aqueous-phase deprotonation [Ru(NH$_{3}$)$_{5}$(H$_{2}$O)]³⁺ → [Ru(NH$_{3}$)$_{5}$(OH)]²⁺ + H⁺ by LC-ωPBE-D3(BJ)/SMD//B3LYP-D4 with no outer waters and a literature proton hydration energy (remark: the same calculation in ωB97M-V/SMD missed its lab check; the method's mean absolute error on like measurements is 4.1 log units) → pKa at 25 °C 1.8
dissociation of [Cr(OH)(H$_{2}$O)$_{4}$]⁺ into [Cr(OH)$_{2}$(H$_{2}$O)$_{3}$] and H⁺ in aqueous solution by LC-ωPBE-D3(BJ)/SMD//B3LYP-D4 with no outer waters and a literature proton hydration energy (remark: the same calculation in ωB97M-V/SMD missed its lab check; the method's mean absolute error on like measurements is 4.1 log units) → pKa at 25 °C 12.4
reaction [Cu(C$_{3}$H$_{4}$N$_{2}$)(H$_{2}$O)$_{2}$]⁺ ⇌ [Cu(C$_{3}$H$_{4}$N$_{2}$)(OH)] + H$_{2}$O + H⁺ in aqueous solution, ligand, in any protonation state: imidazole by ωB97M-V/SMD//B3LYP-D4 with 12 explicit outer waters plus a DLPNO-CCSD(T) correction found without them (remark: the same calculation in ωB97M-V/SMD missed its lab check; the method's mean absolute error on like measurements is 1.9 log units; a structure keeps a stray imaginary mode) → pKa at 25 °C 6.9
deprotonation of [SnF(OH)$_{3}$(H$_{2}$O)$_{2}$] to [SnF(OH)$_{4}$(H$_{2}$O)]⁻ and H⁺ in aqueous solution by r2SCAN-D4/SMD//B3LYP-D4 with 12 explicit outer waters (remark: the same calculation in ωB97M-V/SMD missed its lab check; the method's mean absolute error on like measurements is 2.6 log units) → pKa at 25 °C 0.9
acid ionization of [Nb(C$_{4}$H$_{4}$O$_{6}$)(OH)$_{3}$(H$_{2}$O)] to [NbO(C$_{4}$H$_{4}$O$_{6}$)(OH)$_{2}$]⁻ and H⁺ with loss of H$_{2}$O in aqueous solution, ligand, in any protonation state: L-tartrate by r2SCAN-D4/SMD//B3LYP-D4 with 12 explicit outer waters (remark: the same calculation in ωB97M-V/SMD missed its lab check; the method's mean absolute error on like measurements is 2.6 log units) → pKa at 25 °C 3.2
acid dissociation C$_{4}$H$_{8}$NO$_{4}$⁺ ⇌ C$_{4}$H$_{7}$NO$_{4}$ + H⁺ in water, ligand, in any protonation state: iminodiacetate by DLPNO-CCSD(T)/CBS//B3LYP-D4 plus ωB97M-V/SMD solvation with no outer waters and a literature proton hydration energy (remark: the same calculation in ωB97M-V/SMD missed its lab check; the method's mean absolute error on like measurements is 3.2 log units) → pKa at 25 °C 1.7
deprotonation of [Rh(OH)$_{3}$(H$_{2}$O)$_{3}$] to [Rh(OH)$_{4}$(H$_{2}$O)$_{2}$]⁻ and H⁺ in aqueous solution by r2SCAN-D4/SMD//B3LYP-D4 with no outer waters and a literature proton hydration energy (remark: the same calculation in ωB97M-V/SMD missed its lab check; the method's mean absolute error on like measurements is 4.0 log units) → pKa at 25 °C 11.2
aqueous protolytic equilibrium [Cd(C$_{6}$H$_{5}$N$_{3}$)(H$_{2}$O)$_{5}$]²⁺ ⇄ [Cd(C$_{6}$H$_{4}$N$_{3}$)(H$_{2}$O)$_{5}$]⁺ + H⁺, ligand, in any protonation state: benzotriazole by r2SCAN-D4/SMD//B3LYP-D4 with no outer waters and a literature proton hydration energy (remark: the same calculation in ωB97M-V/SMD missed its lab check; the method's mean absolute error on like measurements is 4.0 log units) → pKa at 25 °C 4.9
aqueous protolytic equilibrium [Fe(H$_{2}$O)$_{6}$]²⁺ ⇄ [Fe(OH)(H$_{2}$O)$_{5}$]⁺ + H⁺ by LC-ωPBE-D3(BJ)/SMD//B3LYP-D4 with no outer waters and a literature proton hydration energy (remark: the same calculation in ωB97M-V/SMD missed its lab check; the method's mean absolute error on like measurements is 4.1 log units) → pKa at 25 °C 9.3
reaction [Cu(C$_{6}$H$_{5}$O$_{2}$)(H$_{2}$O)$_{3}$]⁺ ⇌ [Cu(C$_{6}$H$_{4}$O$_{2}$)(H$_{2}$O)$_{2}$] + H$_{2}$O + H⁺ in aqueous solution, ligand, in any protonation state: catecholate by PBE0-D3(BJ)/SMD//B3LYP-D4 with 12 explicit outer waters (remark: the same calculation in ωB97M-V/SMD missed its lab check; the method's mean absolute error on like measurements is 2.2 log units; a structure keeps a stray imaginary mode; a ligand is largely a radical, so the oxidation state is only formal) → pKa at 25 °C 4.5
the aqueous equilibrium [Si(C4H4O6)(OH)3]⁻ ⇌ [Si(C4H3O6)(OH)3]²⁻ + H⁺, ligand, in any protonation state: L-tartrate by PBE0-D3(BJ)/SMD//B3LYP-D4 with 12 explicit outer waters (remark: the same calculation in ωB97M-V/SMD missed its lab check; the method's mean absolute error on like measurements is 2.2 log units) → pKa at 25 °C -0.5
acid ionization of [Al(OH)$_{3}$(H$_{2}$O)$_{2}$] to [Al(OH)$_{4}$]⁻ and H⁺ with loss of H$_{2}$O in aqueous solution by r2SCAN-D4/SMD//B3LYP-D4 with no outer waters and a literature proton hydration energy (remark: the same calculation in ωB97M-V/SMD missed its lab check; the method's mean absolute error on like measurements is 4.0 log units) → pKa at 25 °C 2.7
acid dissociation CH$_{3}$N$_{4}$⁺ ⇌ CH$_{2}$N$_{4}$ + H⁺ in water, ligand, in any protonation state: tetrazolate by PBE0-D3(BJ)/SMD//B3LYP-D4 with no outer waters and a literature proton hydration energy (remark: the same calculation in ωB97M-V/SMD missed its lab check; the method's mean absolute error on like measurements is 3.8 log units) → pKa at 25 °C -5.3
acid dissociation [Ga(C$_{4}$H$_{5}$O$_{6}$)(H$_{2}$O)$_{5}$]²⁺ ⇌ [Ga(C$_{4}$H$_{4}$O$_{6}$)(H$_{2}$O)$_{4}$]⁺ + H$_{2}$O + H⁺ in water, ligand, in any protonation state: L-tartrate by ωB97M-V/SMD//B3LYP-D4 with 12 explicit outer waters (remark: this method missed its lab check; the method's mean absolute error on like measurements is 1.6 log units) → pKa at 25 °C 0.9, standard Gibbs energy of reaction at 25 °C 5.0 kJ/mol
the aqueous equilibrium [Ru(NH3)2(H2O)4]²⁺ ⇌ [Ru(NH3)2(OH)(H2O)3]⁺ + H⁺ by LC-ωPBE-D3(BJ)/SMD//B3LYP-D4 with no outer waters and a literature proton hydration energy (remark: the same calculation in ωB97M-V/SMD missed its lab check; the method's mean absolute error on like measurements is 4.1 log units) → pKa at 25 °C 13.5
acid dissociation [Zn(C$_{3}$H$_{4}$N$_{2}$)(H$_{2}$O)$_{5}$]²⁺ ⇌ [Zn(C$_{3}$H$_{4}$N$_{2}$)(OH)(H$_{2}$O)$_{3}$]⁺ + H$_{2}$O + H⁺ in water, ligand, in any protonation state: imidazole by PBE0-D3(BJ)/SMD//B3LYP-D4 with no outer waters and a literature proton hydration energy (remark: the same calculation in ωB97M-V/SMD missed its lab check; the method's mean absolute error on like measurements is 4.1 log units) → pKa at 25 °C 8.2